Calculated properties

crystal  space group  case  theory  result
SrCaCuGe<sub>2</sub>Si  Fmmm  Ge<sub>i</sub><sup>0</sup>, 24-atom supercell  v2-sregTM  density of electronic states g(E) within roughly 0.4 eV on either side of the Fermi level 0.277 states/eV per atom
magnesium scandium titanium sulfide MgScTiS<sub>4</sub>  Imma  -  vdW-DF2  density of electronic states g(E) within roughly 0.4 eV on either side of the Fermi level 0.408 states/eV per atom; spin polarisation of the electronic states near the Fermi level 74.18 %; largest atomic spin magnetic moment 0.806 μB